Simulation summary

hydroxylated wurtzite ZnO(0001), OH_br density = 5.6 nm⁻² (br = bridging), reaction O-H* + Sn(OMe)4 → O-Sn(OMe)3* + MeOH (first ligand exchange), 1.08 nm² cell
functional: rev-vdW-DF2//r²SCAN+rVV10
remark: not checked against measurements; the polar slab has an unscreened field
ΔE_rxn from the separated reactants to the separated products: -1.67 eV
reaction energy from separated reactants to separated products, best site found: -1.72 eV
ΔE_rxn from the separated reactants to the adsorbed products, prior to desorption: -2.27 eV
energy needed to release the adsorbed product into the gas phase: 0.60 eV

transfer of the cyclic CCHCHCHCH ligand from adsorbed Ir(cyclo[CCHCHCHCH])(CH2CHCHCH2) to the Ir(211) surface, giving Ir(CH2CHCHCH2)* and cyclo[CCHCHCHCH]*
functional: RPBE//rev-vdW-DF2
remark: this method puts whole depositions too far uphill
ΔE_rxn (species adsorbed separately): 0.37 eV